First-principles data

[r2SCAN] Zr3NiAu2Zn3 in P-62m: field gradient Vzz (Zr) = 2.97 ×10²¹ V/m², field gradient's asymmetry (Zr) = 0.64, quadrupole coupling size (Zr) = 12.6 MHz, highest NQR line (Zr) = 3.54 MHz, field gradient Vzz (Ni) = 0.68 ×10²¹ V/m², field gradient's asymmetry (Ni) = 0.00
[r2SCAN] V4GaC2As in P-6m2, no. 187: mean Bader basin volume (V) = 9.0 Å³, mean Bader basin volume (Ga) = 18.6 Å³, mean Bader basin volume (C) = 11.0 Å³, mean Bader basin volume (As) = 17.7 Å³